DFT results

ZrTaC2 (space group P4/nmm), (100) surface, 6.4 Å film by DFT-PBEsol -> surface energy 3.5 J/m²
Mg₂Ag₃In (space group P3̄m1, no. 164), (101̄0) facet, 4.1 Å film by DFT (r2SCAN) -> surface energy 1.0 J/m²
InGaSb2 (space group Pmc21), (110) surface, 15.4 Å film by DFT (LDA) (remark: doubtful: it includes the strain energy of another functional's geometry) -> surface energy 0.5 J/m²
AuSn2 (space group C2/c), (001) surface, 4.3 Å film by hybrid DFT (HSE06) (remark: doubtful: it includes the strain energy of another functional's geometry) -> surface energy 0.5 J/m²
η-AuSn4 (space group Ccce), (001) surface, 6.5 Å film by DFT (r2SCAN) -> surface energy 0.4 J/m²
LaYAsSb (space group R3m, no. 160), (112̄0) facet, 4.3 Å film by DFT-PBEsol -> surface energy 1.0 J/m²
LaScO₃ (lanthanum scandate) (space group P6̄m2, no. 187), (112̄0) facet, 8.9 Å film by MACE-MPA-0 (machine-learned potential) -> surface energy 1.8 J/m²
Ta₂MoPd (space group P4/mmm, no. 123), (110) facet, 11.4 Å film by DFT-PBEsol -> surface energy 2.4 J/m²
RbLiTeCl₆ (space group P312, no. 149), (112̄0) facet, 6.6 Å film by optB88-vdW (remark: doubtful: it includes the strain energy of another functional's geometry) -> surface energy 0.3 J/m²
Y₃AsS₂ (space group P3̄m1, no. 164), (112̄0) facet, 9.8 Å film by DFT (r2SCAN) -> surface energy 1.2 J/m²
BaNiSn (space group P2₁3, no. 198), (001) facet, 10.3 Å film by hybrid DFT (HSE06) (remark: doubtful: it includes the strain energy of another functional's geometry) -> surface energy 0.8 J/m²
V (vanadium) (space group Fd3̄m, no. 227), (001) facet, 6.3 Å film by PET-OMat-S (machine-learned potential) -> surface energy 2.6 J/m²; vs experiment: V (bcc, Im-3m): mean surface energy 2.5 J/m²
BaNi₂Ga₂ (space group I4/mmm, no. 139), (100) facet, 6.2 Å film by hybrid DFT (HSE06) (remark: doubtful: it includes the strain energy of another functional's geometry) -> surface energy 0.9 J/m²
YNi₄GaAl₂ (space group R3̄m, no. 166), (101̄0) facet, 4.6 Å film by DFT (r2SCAN) -> surface energy 1.7 J/m²
ZnInGeAs₃ (space group Cm, no. 8), (010) facet, 4.1 Å film by DFT-PBEsol -> surface energy 0.5 J/m²
RuPt₂Au (space group R3̄m, no. 166), (112̄0) facet, 8.3 Å film by PET-OMAD-S (machine-learned potential) -> surface energy 2.1 J/m²
tetragonal rutile vanadium dioxide, (110) facet, 6.4 Å film by DFT (r2SCAN) -> surface energy 0.3 J/m²
CoNiCuAl3 (space group P4mm), (110) surface, 8.1 Å film by hybrid DFT (HSE06) (remark: doubtful: it includes the strain energy of another functional's geometry) -> surface energy 1.6 J/m²
K₂SnBr₄ (space group C2/m, no. 12), (100) facet, 6.2 Å film by optB88-vdW (remark: doubtful: it includes the strain energy of another functional's geometry) -> surface energy 0.3 J/m²
CsNaHgTe₂ (space group I4̄m2, no. 119), (100) facet, 4.8 Å film by DFT (r2SCAN) -> surface energy 0.2 J/m²
Ta2VW3 (space group P4/mmm), (110) surface, 6.7 Å film by r2SCAN+SOC -> surface energy 3.2 J/m²
MnPt₃ (space group P6₃/mmc, no. 194), (0001) facet, 9.0 Å film by PET-OMat-S (machine-learned potential) -> surface energy 1.5 J/m²
SrCaInN (space group Cmcm, no. 63), (001) facet, 7.4 Å film by DFT-PBEsol -> surface energy 0.6 J/m²
YAg₂GaAl (space group P4/nmm, no. 129), (100) facet, 6.2 Å film by optB88-vdW (remark: doubtful: it includes the strain energy of another functional's geometry) -> surface energy 1.3 J/m²
HfGeO₄ (hafnium germanate) (space group I4₁/amd, no. 141), (100) facet, 10.0 Å film by hybrid DFT (HSE06) -> surface energy 0.9 J/m²
Ti₆CoCu (space group I4/mmm, no. 139), (100) facet, 6.3 Å film by N12 (remark: doubtful: it includes the strain energy of another functional's geometry) -> surface energy 2.1 J/m²
PtNi2Ag3O6 (space group C2/m), (010) surface, 9.0 Å film by PET-OMat-S (machine-learned potential) -> surface energy 0.8 J/m²
LuVO₄ (lutetium orthovanadate) (space group P2/c, no. 13), (001) facet, 7.6 Å film by DFT-PBEsol -> surface energy 0.6 J/m²
LiCrSe₂ (space group R3̄m, no. 166), (112̄0) facet, 14.6 Å film by PBEsol+U+SOC (remark: doubtful: it includes the strain energy of another functional's geometry) -> surface energy 0.8 J/m²
V₆W₅Mo (space group Immm, no. 71), (001) facet, 19.3 Å film by hybrid DFT (HSE06) (remark: doubtful: it includes the strain energy of another functional's geometry) -> surface energy 3.3 J/m²
AgCu8 (space group R-3), (10-11) surface, 11.3 Å film by DFT (r2SCAN) -> surface energy 1.8 J/m²
RbMgIrCl₆ (space group P312, no. 149), (112̄0) facet, 9.4 Å film by HSEsol+SOC (remark: doubtful: it includes the strain energy of another functional's geometry) -> surface energy 0.4 J/m²